Calculated properties

Calculations on Cu₉Ag (C2/m) (slab: large) with r2SCAN yield a H₂O adsorption energy (r2SCAN) of -0.48 eV, a NH₃ adsorption energy (r2SCAN) of -0.76 eV and an adsorption energy of H₂O relative to that of NH₃ at the r²SCAN level of 0.277 eV.

Calculations on TaRu₂ (Pnma) with r2SCAN yield a H₂O adsorption energy (r2SCAN) of -0.96 eV, a NH₃ adsorption energy (r2SCAN) of -1.33 eV and an adsorption energy of H₂O relative to that of NH₃ at the r²SCAN level of 0.373 eV.

Calculations on the (111) Mn₂Co₂₁B₆ surface (Fm-3m) with r2SCAN yield a H₂O adsorption energy (r2SCAN) of -0.60 eV, a NH₃ adsorption energy (r2SCAN) of -1.06 eV and an adsorption energy of H₂O relative to that of NH₃ at the r²SCAN level of 0.46 eV.

With r2SCAN, we obtain for the (11-20) Zr₃Ru₄In surface (R-3m) a H₂O adsorption energy (r2SCAN) of -0.87 eV, a NH₃ adsorption energy (r2SCAN) of -1.06 eV and an adsorption energy of H₂O relative to that of NH₃ at the r²SCAN level of 0.195 eV.